First-principles data

| crystal | theory | remark | minimum energy thermochemically required for the reaction at 0 K [eV] |
|---|---|---|---|
| gas-phase dissociative ionization e⁻ + GeCl4(NMe3) → GeCl3(NMe3)⁺ + Cl + 2 e⁻ | PBE0-D3(BJ)//ωB97X-D3(BJ) | not checked against measurements | 9.12 |
| the gas-phase dissociative electron attachment e⁻ + VO(OiPr)2 → VO(OiPr) + OiPr⁻ | r2SCAN-D4//ωB97X-D3(BJ) | not checked against measurements | 3.05 |
| O⁻ formation from gaseous TeO(OH)2 by electron-induced ion-pair dissociation, leaving Te(OH)2⁺ | PBE0-D3(BJ)//ωB97X-D3(BJ) | not checked against measurements | 10.97 |
| the gas-phase dissociative ionization e⁻ + LaOF → LaF + O⁺ + 2 e⁻ | PBE0-D3(BJ)//ωB97X-D3(BJ) | not checked against measurements | 21.00 |